Simulation summary

With TASK, we obtain for missing O atom near the interface of amorphous SiO2 with amorphous InGaZnO4, atomistic model 2 (2.3 Å from interface 1 in a-InGaZnO4, coordinated by 1 Ga, 1 In and 1 Zn) (remark: one site in one model; one charge is only metastable; the glass itself may hold the carrier; the defect moves or rebonds away from this site; includes a wider rearrangement of the stack; not converged with the cell's size; an unsure charge correction; a lower structure may be missing; the same calculation in HSE06 missed its lab check) a transition level above valence band of amorphous InGaZnO4 (+2/0) of 2.64 eV.